Simulation summary

According to HSE06, rhombohedral RaNi2(AsO4)2 in No. 148 has a max abs(m) in Ni atomic spheres of 1.73 μB.
According to HSE06, monoclinic Sr2FeTaO6 in No. 14 has a max abs(m) in Fe atomic spheres of 4.07 μB.
At the HSE06 level, monoclinic Na3GaCr2O6 in No. 12 shows a max abs(m) in Cr atomic spheres of 2.49 μB.
According to HSE06, orthorhombic HfTiRu2H6 in No. 38 has a max abs(m) in Ti atomic spheres of 0.27 μB.
According to HSE06, Rb4Mg3VF12 in Im-3m has a max abs(m) in V atomic spheres of 2.29 μB.
According to HSE06, cubic Ba2FeNbO6 in No. 225 has a max abs(m) in Fe atomic spheres of 4.08 μB.
According to HSE06, monoclinic IrBrCl3 in No. 9 has a max abs(m) in Ir atomic spheres of 0.43 μB, a max abs(m) in Br atomic spheres of 0.17 μB and a max abs(m) in Cl atomic spheres of 0.10 μB.
At the HSE06 level, monoclinic BaLa(BO3)2 in No. 15 shows a max abs(m) in O atomic spheres of 0.14 μB.
According to HSE06, Sr6Ga3O in Cmc21 has a max abs(m) in Ga atomic spheres of 0.34 μB.
At the HSE06 level, rhombohedral YMg2Ti3S8 in No. 166 shows a max abs(m) in Ti atomic spheres of 0.83 μB.
According to HSE06, Rb2NaVF6 in R-3m has a max abs(m) in V atomic spheres of 1.55 μB.
At the HSE06 level, monoclinic Bi2In3O8 in No. 12 shows a max abs(m) in O atomic spheres of 0.14 μB.
According to HSE06, monoclinic Tl2TaBr2Cl4 in No. 12 has a max abs(m) in Ta atomic spheres of 0.54 μB.
At the HSE06 level, cubic Na6InCl8 in No. 225 shows a max abs(m) in In atomic spheres of 0.34 μB.
At the HSE06 level, monoclinic Tc2Br3F3 in No. 13 shows a max abs(m) in Tc atomic spheres of 0.99 μB.
According to HSE06, Li2NiCoF6 in R3 has a max abs(m) in Co atomic spheres of 2.64 μB and a max abs(m) in Ni atomic spheres of 1.75 μB.